First-principles data

| Crystal | Space group | Method | Remark | Bulk modulus B_0 [GPa] |
|---|---|---|---|---|
| orthorhombic YIn2Sc3Pd6 | Immm | PET-MAD-S 1.6 (machine-learned potential) | - | 102 |
| Fe2CoPdNi2 | C2/m | MACE-MPA-0 (machine-learned potential) | - | 166 |
| hexagonal Zn3Se2Te | P6_3mc | Stillinger-Weber (force field) | - | 77 |
| tetragonal TaNb2CrN2 | P4/nmm | PBEsol | - | 288 |
| tetragonal AgZn2TlS4 | I-42m | MACE-MPA-0 (machine-learned potential) | - | 55 |
| orthorhombic V3CrAl5 | Imm2 | PBEsol | - | 132 |
| MgCu2SiS2TeSe | Cm | r²SCAN | - | 67 |
| tetragonal ordered In0.8Al0.2P | I-4m2 | PET-OMAD-S (machine-learned potential) | - | 68 |
| tetragonal Hf2ZrCo3 | P4/mmm | r²SCAN | doubtful | 145 |
| Pd6InBi2 | P-62m | MACE-MPA-0 (machine-learned potential) | - | 111 |
| Sc2GeSe | P4/mmm | PBEsol | - | 88 |
| RuBiAs | P21/c | PBEsol | - | 114 |
| Ba2CuZn | R3m | PBEsol | - | 16 |
| CdHgSSe | Cm | PET-OMAD-S (machine-learned potential) | - | 54 |
| monoclinic Hg3Mg6Se4S2Te3 | Cm | PET-OMat-S (machine-learned potential) | - | 41 |
| orthorhombic Ti3Fe5RuGe3 | Imm2 | r²SCAN | - | 234 |
| rhombohedral Mg2YCu9 | R-3m | PET-OMat-S (machine-learned potential) | - | 99 |
| orthorhombic Nb4VW3 | Cmmm | MACE-MPA-0 (machine-learned potential) | - | 238 |
| Nb3MoAl4 | I4mm | SevenNet-l3i5 (machine-learned potential) | - | 146 |
| monoclinic ordered WSe1.5Te0.5 | P2/m | PET-OMAD-S+D3(BJ) (machine-learned potential) | - | 72 |
| rhombohedral In6Al7 | R-3m | r²SCAN | - | 56 |
| Mg6Pd2Zn | P-3m1 | PET-OMAD-S (machine-learned potential) | - | 63 |
| trigonal RhCoNiAl3 | P3m1 | MACE-MPA-0 (machine-learned potential) | - | 182 |
| monoclinic ordered HgSe0.5S0.5 | P2_1/m | r2SCAN+D3(BJ) | - | 23 |